We ran ωB97M-V//ωB97X-D3(BJ) on gaseous IrO2Cl2 (name: dichlorodioxoiridium) (remark: not checked against measurements; the double hybrid and the other functionals disagree; spin-contaminated) and found that its anion vertical electron detachment energy (VEDE) is 5.49 eV.
We ran PBE0-D3(BJ)//ωB97X-D3(BJ) on the gas-phase dissociative electron attachment e⁻ + ZrCl2(NEt2) → ZrCl(NEt2) + Cl⁻ (remark: not checked against measurements; a ground state's spin is unsure) and found that its thermochemical reaction threshold ΔE(0 K) is 1.83 eV.
We ran r2SCAN on interstitially incorporated Na in amorphous InGaZnO4 (charge +1, mean over cells) (remark: a learned potential made the glass) and found that its q_Bader(Na) at the migration saddle is 0.85 e, its total magnetic moment at the transition state of migration is 0 Bohr magnetons, its nearest-neighbour distance of Na at the migration saddle point is 2.09 Å and its saddle-point strain energy of the amorphous network during migration is 1.97 eV.
We ran r2SCAN+rVV10 on He/graphene (one He atom, pristine free-standing sheet) (remark: r2SCAN+rVV10 missed its lab check on the few such cases measured) and found that its relative energy of the membrane-crossing TS (free gas + sheet = 0) is 10.39 eV, its physisorption energy E_phys (negative if exothermic) is -0.018 eV and its energy barrier E_b for crossing the membrane from the physisorption well is 10.41 eV.
We ran RPBE//rev-vdW-DF2 on atomic Cl adlayer on Al/Rh-terminated RhAl(110) (1.01 nm² cell) (remark: not checked against measurements) and found that its average formation energy per adsorbate with respect to Cl2 gas, 1.0 adsorbates/nm² is -1.71 eV, its average formation energy per adsorbate with respect to Cl2 gas, 3.0 adsorbates/nm² is -1.72 eV, its average formation energy per adsorbate with respect to Cl2 gas, 4.0 adsorbates/nm² is -1.74 eV, its average formation energy per adsorbate with respect to Cl2 gas, 5.9 adsorbates/nm² is -1.65 eV, its average formation energy per adsorbate with respect to Cl2 gas, 6.9 adsorbates/nm² is -1.54 eV and its average formation energy per adsorbate with respect to Cl2 gas, 7.9 adsorbates/nm² is -1.51 eV.
We ran a collision-limit estimate on CCSD(T)//PBE0-D3(BJ) on the gas-phase reaction [Ca(NH2)2]2 → 2 Ca(NH2)2 (remark: not checked against measurements) and found that its common logarithm of an upper bound on the high-pressure-limit rate constant in s⁻¹ at 200 °C is -14.5, its common logarithm of an upper bound on the high-pressure-limit rate constant in s⁻¹ at 300 °C is -8.5 and its common logarithm of an upper bound on the high-pressure-limit rate constant in s⁻¹ at 400 °C is -4.3.
When Cu/Cu(100), single adatom is calculated with r2SCAN+rVV10, the nearest-neighbour distance to Cu at the preferred adsorption site is 2.38 Å, the adatom height at the lowest-energy site, relative to the outermost atom of the clean surface is 1.57 Å, the Bader charge at the preferred adsorption site is -0.02 e and the abs(μ_spin) on the adatom (Hirshfeld, lowest site) is 0.00 Bohr magnetons.
When outward diffusion of O at the Al-terminated γ-TiAl(110) surface (indices of the four-atom cell, 1.5 O atoms/nm², from its most stable site 2.15 to 5 Å deep to that up to 2.15 Å deep) is calculated with rev-vdW-DF2 + harmonic transition-state theory (remark: not checked against measurements), the log10 k (k in s⁻¹) at 200 °C is 0.3, the log10 k (k in s⁻¹) at 300 °C is 2.5 and the log10 k (k in s⁻¹) at 400 °C is 4.1.
We ran PBEsol ΔSCF on r2SCAN+rVV10 geometries on an O atom (bonded to O, and to Si of the surface) of intact adsorbed O2 on bare C54-TiSi2(001) (coverage 0.64 per nm²) (remark: its lab check passed, but had no case like this; the thin slab distorts; the surface is metastable, as it has a lower form; at best metastable, as a reacted form is lower) and found that its E_B(O 1s) (E_F = 0, calibrated to one experimental line) is 531.55 eV.
When a Zn atom (bonded to 4 O; to 5 O without the defect; 2.36 Å from the defect) at an O vacancy (charge +2; the missing O was bonded to 2 In and 2 Zn; nearest metals In at 2.4 Å, Zn at 2.4 Å, In at 2.4 Å, Zn at 2.5 Å and Zn at 3.2 Å) in amorphous InGaZnO4 (cooled at 270 K/ps) is calculated with r2SCAN (remark: such values missed their lab check; a learned potential made the glass), the ⁶⁷Zn NQCC (C_Q) is 20.2 MHz and the EFG asymmetry parameter η is 0.39.
When the reaction O-H* + MoO2Cl2 → O-MoO2Cl* + HCl at a full inhibitor layer of aniline (bound by aniline + OH* → C6H6N* + H2O; 4.2 per nm²) on a-HfO2 (6.7 OH/nm²) (1.19 nm² cell) is calculated with r2SCAN+rVV10 (remark: not checked against measurements; an unconfirmed saddle; one patch of a glass that a learned potential made), the E_TS relative to the separated reactants is 0.05 eV, the activation energy from the adsorbed state is 0.57 eV and the transition-state energy difference between the inhibited and uninhibited surfaces (inhibited − uninhibited, each at its best site) is 1.17 eV.
When the reaction O-H* + Ta(NMe2)5 → O-Ta(NMe2)4* + HNMe2 (first ligand exchange) on α-cristobalite SiO2(101) with 4.9 single silanols per nm² (1.63 nm² cell) is calculated with r2SCAN+rVV10, the d(Ta-O) of the new bond, product is 2.03 Å.
When nonstoichiometric perovskite BaTiO3 missing 1 Ba and 1 O per 8-formula-unit supercell (lowest arrangement found, stress-free, space group Cm, pseudocubic axes a ≤ b ≤ c) is calculated with LDA (remark: the same calculation in r2SCAN+rVV10 missed its lab check; the cell is polar, so this may be a frozen ferroelectric's response), the ω_soft (E ∥ a) is 68 cm⁻¹, the soft-mode frequency (E ∥ b) is 68 cm⁻¹, the polar soft-mode frequency ω_SM along c is 161 cm⁻¹, the soft-mode fraction of the ionic dielectric constant along a is 0.21, the fractional soft-mode contribution to ε_ion along b is 0.21 and the relative weight of the soft mode in the phonon part of the permittivity (E ∥ c) is 0.12.
We ran r2SCAN on P on Si's site next to a vacancy of Si in beta-Si3N4 (P63/m) (in its lowest form at each charge) (remark: not checked against measurements) and found that its P_min (q = -3, E_F at VBM), lowest principal value of the elastic dipole tensor P_ij (P > 0 for expansion) is -4.3 eV, its P_2 (principal elastic dipole components ordered P_1 ≤ P_2 ≤ P_3, positive = expansive), q = -3, E_F = E_VBM is 5.7 eV and its maximum eigenvalue of the elastic dipole tensor P_ij for q = -3 and E_F = E_VBM (positive = expansive) is 14.7 eV.
When cleavage of CH3CH(CH2)NCHCNCCH2* into CH3CH(CH2)NCHCNC* and CH2* on δ-Ni2Si(100) terminated by Ni (axis convention b < a < c) is calculated with RPBE//rev-vdW-DF2, the activation energy from the adsorbed reactant is 1.64 eV.
We ran DLPNO-CCSD(T)/CBS//B3LYP-D4 plus ωB97M-V/SMD solvation on Si–Si bond cleavage in the silicon cluster model SiH3-SiH3 by H3PO4 in water (3 further explicit waters, etchant at 1 mol/L, direct path with no adduct) (remark: this method missed its lab check) and found that its complexation free energy at 25 °C (reactant complex minus separated reactants) is 35.9 kJ/mol, its activation free energy with respect to the isolated reactants at 25 °C (Si–Si scission with Si–O formation and 2 H transfers) is 149.7 kJ/mol and its relative Gibbs energy of the post-reaction complex (25 °C, separated reactants as zero) is -45.5 kJ/mol.
When a Ru atom (bonded to 8 C, and to 3 Ru of the surface) of intact adsorbed (benzene)(1,3-cyclohexadiene)ruthenium on clean Ru(0001) (coverage 0.99 per nm²) is calculated with PBEsol ΔSCF on r2SCAN+rVV10 geometries (remark: not checked against measurements; partly dissociated, with a bond stretched by over 18%; at best metastable, as a reacted form is lower; less sure for a transition metal in a compound), the core-level Ru 3d5/2 binding-energy shift (relative to Ru bonded to 10 C in gaseous Ru(C6H6)(chd), after adding the adsorbate-free surface's work function) is -0.18 eV.
When a Zn atom (bonded to 4 O at 1.95 to 1.99 Å) (the higher in coupling of 2 such) in amorphous phase of In-Ga-Zn-O with 1:1:4 cation stoichiometry (defect-free, quenched sample 1) is calculated with HSE06 on r2SCAN geometries (remark: such values missed their lab check; a learned potential made the glass), the ⁶⁷Zn NQCC (C_Q) is 2.9 MHz.
When the gas-phase dissociative electron attachment e⁻ + GeH3(OtBu) → GeH2(OtBu)⁻ + H is calculated with ωB97M-V//ωB97X-D3(BJ) (remark: not checked against measurements), the thermochemical reaction threshold ΔE(0 K) is 1.64 eV.
We ran DD-PBE0 on HSE06 geometries on the Ru_{i} defect in diamond cubic Si (charge +1, spin 1/2, about D2d symmetry, nucleus: Ru with 10 Si at 2.44 to 2.77 Å, part of the defect and with the most spin) (remark: transition-metal guests' couplings missed their lab check; the orbital term is left out, and may be large) and found that its A_iso(¹⁰¹Ru) is 38.5 MHz and its dipolar hyperfine coupling T of ruthenium-101 (A∥ = a_iso + 2T) is -16.6 MHz.
We ran PBEsol + Boltzmann transport with a constant mean free path on hexagonal AuMg3 (P6_3/mmc, #194) (r2SCAN structure) (remark: not checked against measurements) and found that its three-axis average of the transverse orbital MR at a field-mean free path product of 100 T nm is 1.9 %, its three-axis average of the transverse orbital MR at a field-mean free path product of 1000 T nm is 41 %, its orbital Δρ/ρ (B ∥ I, three-axis average, Bℓ = 100 T nm) is 0.82 % and its orbital Δρ/ρ (B ∥ I, three-axis average, Bℓ = 1000 T nm) is 13 %.
We ran HSE06 on r2SCAN geometries on an O atom (bonded to 2 In and 1 Zn at 1.96 to 2.11 Å) in amorphous phase of In-Ga-Zn-O with 2:1:2 cation stoichiometry (defect-free, quenched sample 4) (remark: such values missed their lab check; a learned potential made the glass; the sign means little, as η is near 1) and found that its nuclear quadrupole coupling constant C_Q of ¹⁷O is -4.57 MHz.
We ran PBEsol on Si lattice sites left vacant at random in hexagonal TaSi2 (P6_222, #180) (12.2 per 100 lattice sites, or 18% of the Si sites) and found that its DOS at E_F is 0.43 states/(eV atom).
When dissociative electron attachment to gas-phase BCl2Br yielding Br⁻ and BCl2 is calculated with PBE0-D3(BJ)//ωB97X-D3(BJ) (remark: not checked against measurements), the thermochemical reaction threshold ΔE(0 K) is 0.97 eV.
When wurtzite GaN with Gd on 8.33% of the cation sites ((0001) film at +2% biaxial strain, one quasi-random Ga44Gd4N48 cell, lowest unconstrained path found for polarization reversal in 48 formula units) is calculated with PBEsol (remark: not checked against measurements), the activation barrier for ferroelectric switching is 85.6 meV per formula unit.
When Ni5Ga3 (Cmmm) (r2SCAN structure, axes c < a < b) is calculated with LAK + Boltzmann transport with a constant mean free path (remark: not checked against measurements), the three-axis average of the transverse orbital MR at a field-mean free path product of 100 T nm is 1.2 %, the three-axis average of the transverse orbital MR at a field-mean free path product of 1000 T nm is 28 %, the orbital Δρ/ρ (B ∥ I, three-axis average, Bℓ = 100 T nm) is 0.46 % and the orbital Δρ/ρ (B ∥ I, three-axis average, Bℓ = 1000 T nm) is 12 %.
When the step running along the [011] direction on the (100) facet of cubic Ir (Fm-3m, #225) (unreconstructed, one layer high, from the vicinal (11 -1 1) surface with terraces 14.9 Å wide) is calculated with PBEsol (remark: such dipoles came out smaller than the few measured ones), the dipole moment per step-edge period μ_step (positive for a work function decrease) is 0.127 D.
We ran harmonic transition-state theory on rev-vdW-DF2 on the formation of Co* and cyclo[CCHCHCHCH]* from Co(cyclo[CCHCHCHCH])* on the CoSi2(111) surface terminated by Si atoms (remark: this method missed its lab check on barriers; no saddle was found on the path) and found that its log10 k_fwd (s⁻¹) at 200 °C is 3.5, its log10 k_fwd (s⁻¹) at 300 °C is 5.5, its log10 k_fwd (s⁻¹) at 400 °C is 6.9 and its common logarithm of the rate constant of the back reaction in s⁻¹ per site, at 300 °C and unit coverages is 9.0.
We ran ωB97M-V//r2SCAN+rVV10 on AlMe3 adsorbed on Ge(100)-(2×1), with one Cl on each dimer atom (coverage 0.78 per nm², intact) (remark: not checked against measurements; at best metastable, as a reacted form is lower in r2SCAN+rVV10) and found that its adsorption energy relative to ½ Al2Me6 is 0.07 eV.
When the Nb_{C} defect in cubic C (Fd-3m, #227) (in its lowest form at each charge) is calculated with r2SCAN, the triply degenerate eigenvalue of the elastic dipole tensor (q = -1, E_F = E_v, > 0 for dilatation of the crystal) is 44.5 eV.
We ran rev-vdW-DF2 on r2SCAN+rVV10 geometries on the reaction Si-O + NH3 → Si-NH2 + H-O of one molecule with one Si-O bond in a-Si2N2O (mean over 3 typical bonds) (remark: barely checked against measurements; a learned potential made the glass; probably about 0.2 eV too low, to judge by coupled cluster on molecules; at some sites the attacked bond doesn't fully break; includes the molecule's move from another atom, where it may react more easily; at some sites a higher saddle may lie on the way) and found that its barrier height from the molecule's lowest-energy configuration adjacent to the bond is 2.81 eV.
When a bilayer of GaSe-type Ga2SSe (Se-Ga-Ga-S from the bottom) on H-MoTe2 in AbA BaaB stacking (sites lettered from the bottom, anions in capitals, strained to a common lattice) is calculated with LDA (remark: not checked against measurements), the E_v vs. top-surface vacuum level is -5.427 eV and the CB edge position vs. top vacuum level is -4.344 eV.